Simulation summary

In the lab, NaMnF4 (P21/c) shows an ordered moment of 3.52 μB (for Mn, neutron diffraction). r²SCAN+U gives NaMnF4 (sodium manganese fluoride) in P2_1/c, #14 an on-site magnetic moment m_Mn of 3.28 μ_B. r2SCAN predicts that MgNb2Ru5B2 in P4/mbm has a real dielectric function ε1(633 nm) of 14 and an absorptive part ε2 of the complex permittivity for 633 nm light of 30.